Simulation summary

## Si0.5Ge0.5(100)(2×1) with two Cl per dimer (one on each atom), etch step (*Si)GeCl3 → *SiCl + GeCl2(g) (GeCl2 leaving; once the site has reacted with 2 Cl2), at the Ge that starts bonded to Cl at 2.18, Cl at 2.18, Cl at 2.20, Cl at 2.77 and Si at 2.53 Å, whose 2.18 Å bond breaks, whose 2.53 Å bond breaks, 1.22 nm² cell
r2SCAN+rVV10 results
remark: includes the strain of a crowded layer; its k-points omit Γ, so the gap may be too wide; one random arrangement of the alloy
energy of the highest occupied state of the initial slab, referenced to vacuum: -6.57 eV
position of the slab's lowest empty level prior to reaction, with the vacuum level set to zero: -5.03 eV

## fluorite CeO2, Pb substitutional on Ce, atoms exchanged with reservoirs of the pure elements
rev-vdW-DF2 with HSE06 band edges results
remark: not checked against measurements
defect formation energy with E_F halfway between the VBM and CBM: 8.87 eV
favored charge state for the Fermi level at the gap center: 0.00 e

## gas-phase insertion Pt(MeCp)(CH3)3 + SiF2 → Pt(SiF2CH3)(MeCp)(CH3)2
r2SCAN-D4//ωB97X-D3(BJ) results
remark: the same calculation in ωB97M-V missed its lab check on activation energies; a far lower saddle may exist
ΔH‡ (298 K, singlet path, vs. separated reactants): 70.1 kJ/mol

## OH-terminated α-cristobalite SiO2(101) with 4.9 OH nm⁻² as single silanols, reaction O-Al(NMe2)2* + H2O → O-Al(NMe2)(OH)* + HNMe2 (co-reactant's ligand exchange; following O-H* + Al(NMe2)3 → O-Al(NMe2)2* + HNMe2; the grafted Al is bonded to one O and one OH of the surface), slab area 1.63 nm² per cell
HSE06-D3(BJ)//r2SCAN+rVV10 with a ωB97M-V cluster correction results
remark: not checked against measurements
relative energy of the adsorbed product state before desorption (separated reactants = 0): -1.81 eV

## CuAu-I ordered InGaAs2 (space group P-4m2), Si on In's site next to a vacancy of In, In and Ga in alternate (001) planes (the real alloy is mostly random), charge -1, Cs symmetry, local vibrational mode: the highest of 3
RPBE at r2SCAN's lattice results
harmonic frequency calculated in the 64-atom host supercell with one k-point: 352 cm^-1

## wurtzite AlN (space group P63mc), Ta-for-Al substitution (Ta_Al), total magnetic moment 2 μB for q = 0 and 3 μB for q = -1
HSE06 results
trap level E_t − E_v (0/-): 5.22 eV
trap depth E_c − E_t (0/-): 0.37 eV

## one added water molecule (whole or as two hydroxyls) in amorphous In-Ga-Zn oxide (In:Ga:Zn = 2:1:2), at a site beside a void where it rests at charge 0 as two hydroxyls, with O bonded to Ga at 1.85 Å, Zn at 1.97 Å, and O bonded to Zn at 2.01 Å, In at 2.13 Å
DD-PBE0 results
remark: a learned potential made the glass; not checked against measurements, and a related check on crystals missed; one site in one model
energy of two hydroxyls relative to the intact molecule: -0.46 eV

## ordered Mg0.5Zn0.5Se (space group P-4m2), Bi-for-Se substitution (Bi_Se), alloy with ordered site occupancies, growth conditions best suited to forming the defect, μ_Bi − μ_Bi(elemental) = 0 eV, μ_Se − μ_Se(elemental) = -1.66 eV
r2SCAN+rVV10 with HSE06 band edges results
remark: an unsure finite-size correction; not checked against measurements
defect formation energy at the valence band maximum (q = +3): 0.20 eV

## bare Cu(111), one impact of a neutral 5 eV Cl atom, incident along the normal, on a line that passes 0.71 Å from Cu at the top and 1.90 Å from Cu at the top, slab at 0 K, depths below the host's highest atom, negative above it
r2SCAN molecular dynamics results
remark: the total energy wasn't well conserved; one trajectory, not a mean
E_k(projectile) at t = 70.9 fs: 2.64 eV
E_k(projectile) at t = 87.8 fs: 2.33 eV
E_k(projectile) at t = 166.3 fs: 1.92 eV
E_k(projectile) at t = 261.7 fs: 1.55 eV
E_k(projectile) at t = 382.4 fs: 1.04 eV
E_k(projectile) at t = 495.4 fs: 0.63 eV

## BN (space group F-43m), Cu on B's site, charge -1, 1 unpaired electron, no free-carrier scattering, 1e20 defects/cm³
HSE06 (partly with r2SCAN force constants) + T-matrix and Boltzmann transport results
remark: the same calculation in r2SCAN missed its lab check on dopants that give free carriers; leaves out scattering by the defect's spin or reorientation; rough, as its electronic state depends on the k-points; the force constants are rough
average inverse relaxation time for phonon-defect scattering at 3 THz (mass term only): 0.46 ns⁻¹
average inverse relaxation time for phonon-defect scattering at 4 THz (mass term only): 1.8 ns⁻¹
average inverse relaxation time for phonon-defect scattering at 6 THz (mass term only): 18 ns⁻¹
average inverse relaxation time for phonon-defect scattering at 8 THz (mass term only): 210 ns⁻¹
average inverse relaxation time for phonon-defect scattering at 12 THz (mass term only): 140 ns⁻¹
average inverse relaxation time for phonon-defect scattering at 16 THz (mass term only): 68 ns⁻¹

## BaF2(111), reaction Ba(HCOO)* + F* + HCOOH(g) → Ba(HCOO)2* + HF(g) at a top Ba atom (originally bonded to 7 F), 1.48 nm^2 surface supercell
HSE06-D3(BJ)//r2SCAN+rVV10 results
remark: not checked against measurements
reaction energy of the ligand's uptake: 0.09 eV

## N adsorbed on free-standing monolayer 1T-SnSe2
rev-vdW-DF2 results
remark: the same atoms are lower as another defect; not checked against measurements
formation energy of the neutral defect relative to gas-phase N2: 2.57 eV

## HfO2(001) (monoclinic, hydroxylated, 7.6 bridging OH/nm²), band of the O-H stretch of hydrogen-bonded OH bonded to two Hf (the higher in wavenumber of 2 such; one mode per cell) at the reacting site after the step O-H* + O-HfCl3* → (O)2HfCl2* + HCl (earlier: HfCl4 binds at O-H and loses Cl as HCl; one surface proton had also moved), supercell cross-section 1.1 nm²
PBEsol results
remark: not checked against measurements; the product may have lower forms
I_IR per cell (E ⊥ surface): 2.2 km/mol

## WS2, struck S lattice atom, 2H structure, 3-fold W coordination, 150 atoms per simulation cell, 0 K, r2SCAN+rVV10 lattice, initial velocity ≈3° from [000-1] and 128° from one of the atom's outgoing bond vectors, along a line missing the W 4.7 Å ahead by 0.2 Å
r2SCAN molecular dynamics results
greatest distance of the primary recoil atom from its original site for an initial kinetic energy of 6.91 eV: 1.53 Å
greatest distance of the primary recoil atom from its original site for an initial kinetic energy of 8.29 eV: 1.83 Å
greatest distance of the primary recoil atom from its original site for an initial kinetic energy of 9.09 eV: 2.37 Å
greatest distance of the primary recoil atom from its original site for an initial kinetic energy of 9.95 eV: 2.39 Å

## Ga atom inserted into amorphous TaC, optimized from starting points in the largest free-volume pockets, avg. over sites
r2SCAN results
remark: a learned potential made the glass
Bader partial charge of gallium at the transition state of the lowest-activation-energy hop: 0.43 e
Bader volume of Ga at the transition state of the easiest hop: 14.1 Å^3
atomic magnetic moment of Ga at the saddle of the minimum-barrier hop: 0 μ_B
distance from Ga to its nearest atom at the easiest hop's saddle: 2.05 Å

## amorphous In-Zn-O with In:Zn = 5:1, O atom (bonded to 2 In and 2 Zn; 2.73 Å from the defect) at an O vacancy (charge +2; the missing O was bonded to 4 In; nearest metals In at 2.3 Å, In at 2.7 Å, In at 2.7 Å, In at 2.9 Å and In at 3.5 Å)
LAK on r2SCAN geometries results
remark: such values missed their lab check; a learned potential made the glass; includes a lasting rearrangement of the glass
C_Q(¹⁷O): -0.89 MHz

## MoP (space group P-6m2), freestanding 0.84-nm-thick (10-10)-oriented thin film, asymmetric slab of 6 atomic layers, ordered O adlayer (9.7 atoms/nm²) on the P-terminated top surface
r2SCAN results
DOS(E_F) normalised by the number of atoms in the conductor: 0.438 states/(eV atom)

## WO2(C2HO4)(C2O4)(H2O)⁻ (aq), distorted octahedral, singlet, ligand bound by 3 carboxyl O, protonated at carboxyl O; ligand, in any protonation state: oxalate
B3LYP-D4/C-PCM with no outer waters results
bond length r(O-H) at the H bearing the most positive charge: 0.980 Å
zero-point vibrational energy (ZPVE): 252.9 kJ/mol
W coordination number: 6

## Si(100)-(2×1) surface with one NH2 and one H per dimer (all NH2 on the same side of the dimer row), etch step (*Si)2(*SiH)Si(NH2) + HCl(g) → (*Si)2(*SiH)SiCl + NH3(g) (HCl replacing NH2), supercell cross-section 1.18 nm²
rev-vdW-DF2//r2SCAN+rVV10 results
remark: not checked against measurements
E_rxn (non-interacting products minus non-interacting reactants): -0.70 eV
relative energy of the adsorbed product state (separated reactants = 0): -0.96 eV
E_des of the gaseous product: 0.26 eV

## ferroelectric LiTaO3 (space group R3c), Ag interstitial (Ag_i)
r2SCAN with HSE06 band edges results
remark: a lower state may be missing; less sure for a partly filled d or f shell; an unsure finite-size correction; the carriers may be the host's own; a charge may not be stable; the host's gap is unsure; the guest may have taken a host atom's site
trap level E_t − E_v (5+/4+): 0.92 eV
trap depth E_c − E_t (5+/4+): 4.52 eV

## amorphous In-Zn oxide (In:Zn = 1:1), O atom (of a hydroxyl; neighbours Zn at 2.00 Å (which has 4 O), In at 2.20 Å (5 O), In at 2.22 Å (5 O); H at 1.009 Å; 1.01 Å from the defect) at an O vacancy holding two H (charge +2; as one H on metal and a hydroxyl; the missing O was bonded to 2 In and 2 Zn; nearest metals Zn at 1.9 Å, In at 2.1 Å, Zn at 2.6 Å, In at 3.0 Å and In at 3.6 Å)
HSE06 ΔSCF on r2SCAN geometries results
remark: a learned potential made the glass; without the cell's charged background, about 0.2 eV higher per unit of positive charge
O 1s chemical shift in binding energy, referenced to the average of all O sites in the defect-free film: 1.61 eV

## monoclinic (P21/c) HfO2 with K on 6.25% of the cation sites and compensating vacancies on 4.69% of the O sites, stress-free, one quasi-random Hf30K2O61 cell
r2SCAN results
remark: not checked against measurements
ε_∞ (mean): 4.39

## GeSe (amorphous), one Ar atom, at one cell's bottleneck, in a ring of 10 Ge and 6 Se atoms, centred 2.32 Å from the nearest atom of the undisturbed glass, closest contact Ar to Se 2.97 Å, at the transition state
r2SCAN+rVV10 results
remark: a learned potential made the glass; the top is approximate, as no saddle converged
largest harmonic wavenumber of the guest species with the host immobilized: 190 cm^-1
ω_harm of the guest (2nd highest mode, fixed host): 160 cm^-1

## pseudomorphic Al0.25Ga0.75N/GaN(0001), N vacancy (charge 0; spin moment 1 μB; 6.1 Å into the Al0.25Ga0.75N from the interface at the Ga face (0001) of GaN; nearest its centre are Ga at 1.9 Å, Ga at 1.9 Å and Ga at 1.9 Å) in a stack
PBEsol on HSE06 geometries results
remark: atoms' shifts narrowly missed their lab check; one small model of the interface; the alloy is an ordered stand-in
initial-state Ga 2p core-electron binding energy shift (ΔCEBE) induced by the defect on one atom lying 1.9 Å from its centre, the lower in value of 2 classes at that radius: 0.15 eV
mean defect-induced chemical shift of the gallium 2p binding energy (initial state, 2 atoms, higher-valued of 2 environments at 1.9 Å from the defect centre): 0.29 eV
Al 2p ΔBE due to the defect (initial state, single atom, r = 1.9 Å from the defect centre): 0.63 eV
N 1s ΔBE due to the defect (initial state, single atom, r = 3.0 Å from the defect centre): 0.26 eV
initial-state N 1s CLS due to the defect, average of 2 atoms at r = 3.1 Å from the defect center, the 3rd highest of 3 sets at that distance: 0.03 eV
initial-state N 1s binding-energy shift caused by the defect, mean over 2 atoms 3.1 Å from the defect's centre, the 2nd highest in value of 3 sorts there: 0.10 eV